Q: What does HISS give for the C-site vacancy in the interface region of SiO₂ on a 4H-SiC(11-20) substrate (0.7 Å into the 4H-SiC from interface 1, at a site bonded to 4 Si) (remark: one site in one model; the defect moves or rebonds away from this site; includes a wider rearrangement of the stack; the same calculation in HSE06 missed its lab check)?
A: The transition level above valence band of 4H-SiC (+1/0) is 1.93 eV and the transition level above valence band of 4H-SiC (0/-1) is 3.28 eV.